DFT results

crystal; space group; system; functional; surface energy [J/m²]
monoclinic ZrSnO4; P2/c, monoclinic; (111) face; r2SCAN meta-GGA; 1.31
tetragonal YMn2GeSi; I4mm, tetragonal; (105) face; r2SCAN meta-GGA; 1.38